Simulation summary

formula; case; method; remark; result
hydroxylated α-Al2O3(0001) surface with 15.3 bridging OH groups per nm²; "C atom (in C9H24HfN3; bonded to 3 H and C; one of 3 alike) of the adsorbed product of the step O-H* + Hf(NEtMe)4 → O-Hf(NEtMe)3* + HNEtMe, θ = 0.73 nm⁻²"; PBEsol ΔSCF on r2SCAN+rVV10 geometries; "not checked against measurements; the product may have lower forms"; core-level C 1s binding-energy shift (relative to C bonded to 3 H and C in gaseous Hf(NEtMe)4) -1.41 eV
β-Si3N4(0001) with 6.0 NH2 and 6.0 NH per nm²; "C atom (in C13H17HfO; bonded to 3 C and Hf; one of 2 alike) of the adsorbed product of the step N-H* + Hf(MeCp)2Me(OMe) → N-Hf(MeCp)2(OMe)* + CH4, coverage 0.67 per nm²"; r2SCAN ΔSCF on r2SCAN+rVV10 geometries; "not checked against measurements; the product may have lower forms"; "core-level C 1s binding-energy shift (relative to C bonded to 3 C and Hf in gaseous Hf(MeCp)2Me(OMe)) -0.90 eV; initial-state part of the C 1s shift (relative to C bonded to 3 C and Hf in gaseous Hf(MeCp)2Me(OMe)) -0.08 eV; final-state (screening) part of the C 1s shift (relative to C bonded to 3 C and Hf in gaseous Hf(MeCp)2Me(OMe)) -0.82 eV"
bare (010) surface of NiSi (space group Pnma, b < a and b < c); C atom (bonded to 2 H, O and C) of intact adsorbed EtOH, θ = 0.89 nm⁻²; r2SCAN ΔSCF on r2SCAN+rVV10 geometries; "not checked against measurements; the thin slab distorts; the surface is metastable, as it has a lower form"; "core-level C 1s binding-energy shift (relative to C bonded to 2 H, O and C in gaseous EtOH, after adding the adsorbate-free surface's work function) -0.55 eV; initial-state part of the C 1s shift (relative to C bonded to 2 H, O and C in gaseous EtOH, after adding the adsorbate-free surface's work function) 1.92 eV; final-state (screening) part of the C 1s shift (relative to C bonded to 2 H, O and C in gaseous EtOH, after adding the adsorbate-free surface's work function) -2.47 eV"
amorphous SiO2 with 4.1 Si-CH3 groups/nm²; "C atom (in a molecule with no bond to the surface; bonded to H and 2 N) of intact adsorbed imidazole, θ = 0.69 nm⁻²"; PBEsol ΔSCF on r2SCAN+rVV10 geometries; "not checked against measurements; one small patch, and a learned potential made the glass"; core-level C 1s binding-energy shift (relative to C bonded to H and 2 N in gaseous imidazole) -1.45 eV
bare W(110); "C atom (in C10H9ClHf; bonded to H, 2 C and Hf, and to W of the surface; one of 2 alike) of reacted HfCp2Cl2 (split into C10H9ClHf (on W), H (on W) and Cl (on W)), coverage 0.88 per nm²"; RPBE ΔSCF on r2SCAN+rVV10 geometries; "not checked against measurements; other products may be lower"; core-level C 1s binding-energy shift (relative to C bonded to H, 2 C and Hf in gaseous HfCp2Cl2, after adding the adsorbate-free surface's work function) -1.00 eV
uncovered (111) face of copper; "C atom (bonded to H and 2 C; one of 5 alike) of intact adsorbed aniline, θ = 1.14 nm⁻²"; RPBE ΔSCF on r2SCAN+rVV10 geometries; not checked against measurements; core-level C 1s binding-energy shift (relative to C bonded to H and 2 C in gaseous aniline, 1.39 and 1.40 Å from its heavy neighbours, after adding the adsorbate-free surface's work function) -0.62 eV
uncovered (0001) face of ruthenium; C atom (bonded to 2 O and C) of intact adsorbed EtCOOH, θ = 0.99 nm⁻²; RPBE ΔSCF on r2SCAN+rVV10 geometries; not checked against measurements; core-level C 1s binding-energy shift (relative to C bonded to 2 O and C in gaseous EtCOOH, after adding the adsorbate-free surface's work function) -2.50 eV
uncovered (110) face of molybdenum; "C atom (bonded to H and 2 C, and to 2 Mo of the surface; one of 2 alike) of intact adsorbed pyrrole, θ = 0.89 nm⁻²"; RPBE ΔSCF on r2SCAN+rVV10 geometries; not checked against measurements; core-level C 1s binding-energy shift (relative to C bonded to H and 2 C in gaseous pyrrole, after adding the adsorbate-free surface's work function) -1.06 eV
hydroxylated (-111) face of monoclinic-phase HfO2 bearing 2.3 terminal and 2.3 bridging OH groups per square nanometer; "C atom (bonded to H, 2 C and Co; one of 5 alike) of intact adsorbed CoCp(CO)2, θ = 0.76 nm⁻²"; HSE06 ΔSCF on r2SCAN+rVV10 geometries; "not checked against measurements; a bond of the surface opens; less sure, as electrons probably drifted into a level that the hole pulls down"; core-level C 1s binding-energy shift (relative to C bonded to H, 2 C and Co in gaseous CoCp(CO)2) -1.05 eV
bare Si(100), with buckled dimers (p(2×2)); "C atom (in C6H7; bonded to 3 H and C) of reacted Pt(MeCp)Me3 (split into C8H13Pt (on Si) and CH3 (on Si)), coverage 0.85 per nm²"; PBEsol ΔSCF on r2SCAN+rVV10 geometries; "not checked against measurements; other products may be lower"; core-level C 1s binding-energy shift (relative to C bonded to 3 H and C in gaseous Pt(MeCp)Me3) -0.82 eV
InGaZnO4 (amorphous, bare surface); "C atom (bonded to 3 F and C; C-F 1.33 to 1.39 Å, C-C 1.51 Å) of intact adsorbed hexafluoroacetylacetone (enol), θ = 0.86 nm⁻²"; HSE06 ΔSCF on r2SCAN+rVV10 geometries; "not checked against measurements; one small patch, and a learned potential made the glass; at best metastable, as a reacted form is lower; a bond of the surface opens"; core-level C 1s binding-energy shift (relative to C bonded to 3 F and C in gaseous Hhfac, 1.32, 1.34, 1.35 and 1.54 Å from its heavy neighbours) -0.51 eV
O-covered Ir(111) (0.25 ML, fcc sites, 2×2); "C atom (in C2H5; bonded to 3 H and C; one of 2 alike) of reacted GaEt3 (split into C2H5Ga (on Ir and O), C2H5 (on O) and C2H5 (on Ir)), θ = 0.98 nm⁻²"; r2SCAN ΔSCF on r2SCAN+rVV10 geometries; "not checked against measurements; other products may be lower"; "core-level C 1s binding-energy shift (relative to C bonded to 3 H and C in gaseous GaEt3, after adding the adsorbate-free surface's work function) -1.15 eV; initial-state part of the C 1s shift (relative to C bonded to 3 H and C in gaseous GaEt3, after adding the adsorbate-free surface's work function) 1.04 eV; final-state (screening) part of the C 1s shift (relative to C bonded to 3 H and C in gaseous GaEt3, after adding the adsorbate-free surface's work function) -2.19 eV"
bare Rh(111); C atom (bonded to 2 H, and to 3 Rh of the surface) of intact adsorbed CH2, coverage 1.01 per nm²; PBEsol ΔSCF on r2SCAN+rVV10 geometries; "not checked against measurements; at best metastable, as a reacted form is lower"; core-level C 1s binding-energy shift (relative to C bonded to 4 H in gaseous CH4, after adding the adsorbate-free surface's work function) -1.69 eV
zinc-blende ZnS(110), with one H2S for each top Zn, a third of them split into SH and H; "C atom (in C3H9Si; bonded to 3 H and Si; one of 3 alike) of the adsorbed product of the step S-H* + SiMe3(NMe2) → S-SiMe3* + HNMe2, θ = 0.82 nm⁻²"; PBEsol ΔSCF on r2SCAN+rVV10 geometries; "not checked against measurements; the surface is metastable, as it has a lower form; the product may have lower forms"; core-level C 1s binding-energy shift (relative to C bonded to 3 H and Si in gaseous SiMe3(NMe2)) -0.62 eV
clean Si-Co-Si trilayer-terminated CoSi2(111); "C atom (bonded to H and 2 C, and to Co of the surface; one of 2 alike) of intact adsorbed CpH, θ = 0.91 nm⁻²"; PBEsol ΔSCF on r2SCAN+rVV10 geometries; not checked against measurements; core-level C 1s binding-energy shift (relative to C bonded to H and 2 C in gaseous CpH, 1.35 and 1.46 Å from its heavy neighbours, after adding the adsorbate-free surface's work function) -1.06 eV
bare, unpassivated (-111) surface of the monoclinic polymorph of ZrO2; "C atom (in C2H6N; bonded to 3 H and N; 1.3 Å above the adsorbate-free surface's top heavy atom) of the adsorbed product of the step SiMe3(NMe2) → SiMe3* + NMe2*, θ = 0.75 nm⁻²"; HSE06 ΔSCF on r2SCAN+rVV10 geometries; "not checked against measurements; the product may have lower forms"; core-level C 1s binding-energy shift (relative to C bonded to 3 H and N in gaseous SiMe3(NMe2)) -0.46 eV
bare, unpassivated (110) RuAl; C atom (bonded to F, and to 2 Ru of the surface) of intact adsorbed CF, θ = 1.00 nm⁻²; PBEsol ΔSCF on r2SCAN+rVV10 geometries; "not checked against measurements; at best metastable, as a reacted form is lower"; core-level C 1s binding-energy shift (relative to C bonded to 4 H in gaseous CH4, after adding the adsorbate-free surface's work function) -0.37 eV
Si0.5Ge0.5(100)-(2×1), with one H on each dimer atom; "C atom (in C4H12HfO4; bonded to 3 H and O; C-O 1.40 Å; one of 3 alike) of reacted Hf(OMe)4 (inserted into a surface Ge-Si bond), coverage 0.82 per nm²"; PBEsol ΔSCF on r2SCAN+rVV10 geometries; "not checked against measurements; one random arrangement of the alloy; other products may be lower"; core-level C 1s binding-energy shift (relative to C bonded to 3 H and O in gaseous Hf(OMe)4) -0.79 eV